* Ti₂BC, (100)-oriented film, roughly 9 angstroms thick, using the ordered phase's crystallographic axes, outermost titanium atoms replaced by hafnium: DFT (r2SCAN) average DOS within approximately ±0.2 eV of the Fermi level 0.361 states/eV per atom
* WC-type NbN (P-6m2): DFT (PBE) average DOS within approximately ±0.4 eV of the Fermi level 0.131 states/eV per atom
* tetrataenite (NiFe), (110) surface, 5.2 Å thick layer: DFT (PBEsol) (remark: doubtful) spin polarisation near the Fermi level -58.88 %
* Zr₂SSe₃ (Cm), atomically thin sheet, 1 layer thick: PBE0@PBE computed band-gap energy 2.14 eV